PBEsol+DMFT predicts that RbVP2S7 (space group C2, no. 5) has a highest long-lived on-site d-electron moment in the paramagnetic (PM) phase of 2.049 μB and a largest equal-time local magnetic moment of any d shell of 2.355 μB.
PBEsol gives the (100) face of Ga3Al2Sb5 (space group C2, no. 5) (film 4.8 angstroms in thickness) a surface energy σ of 0.82 J/m2.